monolayer of NbOI2-type TaOBrI (Br and I on alternate bridges, with the metals paired across Br), polar initial guess, then relaxed; r2SCAN+rVV10 (remark: this method missed its lab check; it has no polar well); polar displacement of the metals along the metal-oxygen chain axis 0.000 Å